Crystal  Symmetry  Case  Functional  Remark  Result
FeW13Ti2  R-3m  -  DFT (r2SCAN)  -  formation energy per atom 0.0 eV atom⁻¹
Fe2SrO4  P2_1  -  r2SCAN+U  -  maximum magnetic moment on an individual atom 3.68 μB; magnetization 0.00 T; energy advantage of parallel spin alignment over the best alternative arrangement -286 meV per magnetic atom
Rh2O3  R-3c  (10-14) face  DFT (r2SCAN)  -  surface energy γ 1.9 J/m²
CuWSi  Ibam  -  DFT (r2SCAN)  -  volume 13 Å3/atom
Cu2AgAsO4  P-1  -  r2SCAN+rVV10  -  maximum magnetic moment on an individual atom 0.68 μB; magnetization 0.01 T; abs(P(EF)) 24 %; energy advantage of parallel spin alignment over the best alternative arrangement -13 meV per magnetic atom
Nb2NiN4  P-1  -  DFT (r2SCAN)  -  volume 12 Å3/atom
Si3BP5  P-3m1  -  r2SCAN+rVV10  -  net magnetization 0.0 μB/atom
Ba2Mn3CuGe4  P4/nmm  double counting: fixed, kelvin: 600  r2SCAN+DMFT at 600 K with a fixed double counting, paramagnetic  -  band gap of the paramagnetic state from DMFT 0.0 eV; largest long-lived local moment along one axis in paramagnetic DMFT 3.53 μB; largest equal-time local moment along one axis in DMFT 3.69 μB
AlIrMn2  I-4m2  -  DFT (r2SCAN)  -  volume 14 Å3/atom
α-AgF2  -  -  DFT (r2SCAN)  -  net magnetization 0.0 μB/atom
CuLaBa3As4  Pm  -  PET-MAD, harmonic, on a structure that the potential relaxed and DFT didn't  -  wavenumber of the lowest-lying q = 0 optical phonon computed with an ML potential (negative for an unstable mode) -35 1/cm; highest Γ-point phonon frequency without LO-TO splitting (machine-learning potential) 255 1/cm; lowest phonon frequency at cell-doubling wavevectors from a machine-learning potential (negative if imaginary) -35 1/cm; imaginary soft-mode frequency from an ML potential (most negative value, 0 if none) -35 1/cm; upper limit of the phonon spectrum predicted by an ML potential 257 1/cm
VAuSe3  P-3m1  -  r2SCAN+rVV10  the magnetic order is undecided  net magnetization 0.0 μB/atom
S  Pa-3  (430) surface  r2SCAN+D4  -  surface energy γ 0.1 J/m²
Th2FeRuC2H2  Pmmm  -  DFT (r2SCAN)  -  net magnetization 0.0 μB/atom
Ti3AlO6  P2_1/c  -  DFT (r2SCAN)  -  bulk modulus B0 234 GPa
Ni2V3Si  Fd-3m  -  DFT (r2SCAN)  -  modulus of rigidity 110 GPa; Young's modulus (Y) 279 GPa
ZrSe2S  P2_1/m  (001) face  r2SCAN+rVV10  -  ionization potential (IP) 5.9 eV
ZnK2P  R-3m  -  DFT (r2SCAN)  -  net magnetization 0.0 μB/atom
HgBe3O4  I-4m2  -  r2SCAN+rVV10  -  volume 9 Å3/atom
SnIn2O5  P-1  -  r2SCAN+rVV10  -  volume 12 Å3/atom
Sc3N  P6_3/mmc  -  DFT (r2SCAN)  -  crystallographic density Dx 3.40 g/cm^3; E_coh per atom 5.26 eV atom⁻¹; electronic DOS g(EF) 0.535 per eV per atom
Ta4HfC4As  P6_3/mmc  -  DFT (r2SCAN)  -  bulk modulus B0 274 GPa
WAg4Te4  P-1  -  r2SCAN+rVV10  -  volume 24 Å3/atom
ZrScO2N  Ibca  -  hybrid DFT (HSE06)  -  calculated Eg^dir 3.93 eV